Formula & Symmetry & Case & Functional & Remark & Result & observed \\
\hline
rhombohedral MoSr$_{3}$O$_{6}$ & R-3, no. 148 & - & r2SCAN & - & modulus of elasticity in shear 38 GPa; Young modulus 101 GPa & - \\
spinel cobalt(II) chromite & Fd-3m, no. 227 & - & r2SCAN+U & - & E(lowest collinear) − E(noncollinear) 0.0 meV per magnetic atom; energy lowering due to spin noncollinearity with the structure frozen 0.0 meV per magnetic atom; E(lowest coplanar or collinear) − E(noncoplanar) 0.0 meV per magnetic atom; energy gain ΔE of the lowest spin order identified, collinear or noncollinear, vs. the candidate's own order 0.0 meV per magnetic atom; net magnetic moment per magnetic atom with unconstrained spin directions 1.00 Bohr magnetons; net magnetization after relaxing the spin orientations 0.48 T & - \\
trechmannite (AgAsS$_{2}$) & - & - & r2SCAN & - & crystal density 4.64 g cm⁻³; decomposition energy ΔE$_{d}$ (compound minus competing phases) -8 meV per atom; E$_{coh}$ per atom 3.07 eV/atom & density = 4.7 g/cm³ (trechmannite) \\
CaBiO3 & P21/c & - & r2SCAN & - & calculated bandgap energy 1.0 eV & - \\
Ca4Sb2Te & I-42d & - & r2SCAN+rVV10 & - & crystal density 4.19 g cm⁻³; decomposition energy ΔE$_{d}$ (compound minus competing phases) -21 meV per atom; E$_{coh}$ per atom 3.86 eV/atom & - \\
Pt7Ga & Fm-3m & neutral Ga vacancy, Ga-rich & r2SCAN & - & defect formation energy 2.1 eV & - \\
monoclinic Nb$_{2}$TiZnO$_{8}$ & C2/c, no. 15 & - & HSE06 & - & calculated minimum direct band gap 4.64 eV; crystal density 5.37 g cm⁻³; decomposition energy ΔE$_{d}$ (compound minus competing phases) 11 meV per atom & - \\
orthorhombic CuIrB & Fdd2, no. 43 & - & r2SCAN & - & crystal density 12.62 g cm⁻³; decomposition energy ΔE$_{d}$ (compound minus competing phases) -40 meV per atom; E$_{coh}$ per atom 5.95 eV/atom; electronic DOS g(E$_{F}$) 0.16 per eV per atom & - \\
monoclinic In$_{5}$Ni$_{2}$Sc$_{4}$ & P2/m, no. 10 & - & r2SCAN & - & modulus of elasticity in shear 44 GPa; Young modulus 112 GPa & - \\
monoclinic silver orthovanadate & - & - & HSE06 & - & ΔH$_{f}$ -1.2 eV/atom & - \\
monoclinic VHfO$_{4}$ & C2/m, no. 12 & - & r2SCAN & the magnetic order is undecided & largest atom-resolved magnetic moment 0.72 Bohr magnetons; magnetic polarization J 0.00 T; ferromagnetic stabilization energy relative to the lowest competing magnetic order 0.0 meV per magnetic atom & - \\
monoclinic Pr$_{3}$Si$_{2}$S$_{8}$Br & C2/c, no. 15 & - & HSE06 & 4f levels left out & calculated bandgap energy 3.7 eV & - \\